DFT results

Calculations on ordered Na0.5Li0.5VO2 (P-3m1) (at the lattice parameters of NaLiNb2O4) with PET-MAD-S 1.6 (machine-learned potential) yield a stiffness matrix element C44 of 50.23 GPa, a Poisson's ratio (Hill) of 0.134, a longitudinal wave speed c_L in a polycrystal of 6.729 km/s, a polycrystalline transverse sound velocity of 4.374 km/s and an elastic-constant Debye temperature T_D of 657.4 K.

Calculations on ordered HgSe0.8Te0.2 (I-4m2) with LDA yield a stiffness matrix element C44 of 21.11 GPa, a Poisson's ratio (Hill) of 0.380, a longitudinal wave speed c_L in a polycrystal of 2.997 km/s, a polycrystalline transverse sound velocity of 1.321 km/s and an elastic-constant Debye temperature T_D of 144.1 K.